First-principles data

Within r2SCAN meta-GGA, full-Heusler HfPd2Sn (110) (t_film = 9.2 Å) is found to have a workfunction of 4.28 eV. The (100) surface of MnCoGa [I4mm] (7.4 Å film) was studied in HSE12, where its workfunction equals 3.55 eV. Within PET-OMat-S (machine-learned potential), Al1 Au4 Ti3 [I4/mmm] (remark: without LO-TO splitting) is found to have a highest Γ-point phonon frequency of 251 1/cm. Within AM05, the Bi_Ge defect (site 1 of 3) in ordered Sn0.4Ge0.3Si0.3 [Cm] (on 1 of 9 sublattice sites) is found to have an average DOS within approximately ±0.4 eV of the Fermi level of 0.200 states/eV per atom. The Zn_Ge defect (site 3 of 3) in triclinic CaGe2O5 (on 1 of 8 sublattice sites) was studied in HSE06 hybrid DFT (remark: doubtful), where its substitution energy E_sub equals 4.97 eV. Fe2 Pd5 (001) [C2/c] (t_film = 3.5 Å) was studied in HISS, where its magnetic moment per atom equals 1.19 μB/atom. Zr substituting for Ta in TaNbWMo [Cmm2] (1 in 9) was studied in PBEsol+DMFT, where its largest local d moment surviving at long times in the paramagnet equals 0.086 Bohr magnetons and its maximum equal-time d-shell moment equals 1.757 Bohr magnetons. Ta5WRu4 [P4/mmm] was studied in DFT (PBEsol) (remark: doubtful: the cell is unstable against strain in DFT), where its elastic stiffness c11 equals 280.9 GPa, its elastic stiffness c12 equals 320.0 GPa, its elastic stiffness c13 equals 206.7 GPa, its elastic stiffness c33 equals 399.7 GPa and its elastic stiffness c44 equals 90.61 GPa. Within HLE16, ordered In0.25Al0.75As (11-20) [P3m1] (t_film = 10.2 Å) is found to have an ionization energy of 6.45 eV. Sr2Si3 [Cmcm] was studied in DFT (PBEsol), where its average DOS within approximately ±0.4 eV of the Fermi level equals 0.475 states/eV per atom. Within r2SCAN+SOC, Au4 Rh1 Sc5 (110) [P4/mmm] (t_film = 7.0 Å) (remark: doubtful: it includes the strain energy of another functional's geometry) is found to have a surface energy γ of 1.25 J m-2. Within WC, Ba4 Bi3 Li1 O12 [Im-3m] is found to have a computed E_g of 0.64 eV. Within r2SCAN meta-GGA, In1 Nb4 Se4 Te4 [F-43m] is found to have a unit cell dimension a of 11.18 Å, a calculated density of 6.239 g/cc, a mean nearest-neighbour distance of 2.615 Å and a closest atom–atom distance of 2.554 Å. Within DFT (PBEsol), Al5 Nb1 Ni2 (100) [I4/mmm] (t_film = 9.8 Å) is found to have a surface energy γ of 1.87 J m-2. Within DFT (PBEsol), ordered Mg0.5Zn0.5O (100) [P-4m2] (t_film = 8.1 Å) is found to have an ionization energy of 5.62 eV. Ge1 Ir1 Mg1 [P4/nmm] was studied in HSE03, where its average DOS within approximately ±0.2 eV of the Fermi level equals 0.361 states/eV per atom. Within HSEsol, Cu1 Gd1 (110) [Pm-3m] (t_film = 14.6 Å) is found to have a workfunction of 3.14 eV. Br2 Cl3 Cs2 In1 [Fmm2] was studied in DFT (PBEsol) (remark: doubtful), where its hole conductivity effective mass (directional harmonic mean) equals 1.824 m_0. Within SevenNet-l3i5 (machine-learned potential), the P_O defect (5-fold site) in Ca2 O4 Zr1 [Pbam] (on 1 of 16 sublattice sites) is found to have a substitution energy E_sub of 6.74 eV. The (110) surface of IrGe2 [Fm-3m] (4.2 Å film) was studied in HSE06 hybrid DFT (remark: doubtful: it includes the strain energy of another functional's geometry), where its surface energy γ equals 1.11 J m-2. Within TPSS, ordered CdS0.6Te0.4 [Imm2] is found to have a hole conductivity effective mass (directional harmonic mean) of 0.440 m_0. Within HSE06 hybrid DFT, Nb3 Ti7 [C2/m] is found to have a computed E_g of 0.00 eV. In the lab, Nb3 Ti7 (phase not stated) shows a band gap of 0 eV (a metal, no gap). Within r2SCAN meta-GGA, Ga5 Ge1 (010) [Cmmm] (t_film = 11.9 Å) (remark: doubtful) is found to have an average DOS within approximately ±0.2 eV of the Fermi level of 0.388 states/eV per atom. Within r2SCAN+D3(BJ), VCl2I [Amm2] is found to have a spin polarisation in the vicinity of the Fermi level of 98.08 % and a largest local spin magnetic moment μ_spin of 1.874 Bohr magnetons. Co3 Ni1 Pd1 (001) [Cmcm] (t_film = 8.1 Å) was studied in r2SCAN+rVV10, where its workfunction equals 4.90 eV. Within PBEsol+SOC, a (110) film of RhPt4 (about 9 Å thick ({210} on the underlying cubic axes), with Co for the outermost Pt) is found to have a magnetic moment per atom of 0.66 μB/atom. The Ga_Al defect (site 1 of 3) in Al5 Ti1 [C2/m] (on 1 of 30 sublattice sites) was studied in DFT (PBEsol), where its average DOS within approximately ±0.4 eV of the Fermi level equals 0.642 states/eV per atom. Within DFT (PBEsol), a slab model of the (101) surface of Hf1 Pt2 (film thickness ca. 13 Å, Miller indices {301} in the underlying tetragonal lattice, Ni substitution at the outermost Pt positions) is found to have a mean nearest-neighbour distance of 2.642 Å, a thickness d from the bottommost to the topmost atom of 10.73 Å and a distance from a substituted site to the nearest host atom in the film of 2.518 Å. Within PET-OMat-S (machine-learned potential), Mg4NiAu2 [R-3m] is found to have a B_0 of 67 GPa. The Ge_Bi defect (site 2 of 2) in Ba1 Bi1 O3 [R3] (on 1 of 8 sublattice sites) was studied in DD-r2SCANH, where its computed HOMO-LUMO gap equals 1.857 eV, its total spin magnetic moment of the cell equals 1 Bohr magnetons and its largest local spin magnetic moment μ_spin equals 0.149 Bohr magnetons. Ca1 Ni1 O3 [I4/mcm] was studied in HSEsol, where its largest local spin magnetic moment μ_spin equals 0.751 Bohr magnetons. Ta2GaC MAX phase [P63/mmc] was studied in HSEsol, where its average DOS within approximately ±0.4 eV of the Fermi level equals 0.280 states/eV per atom.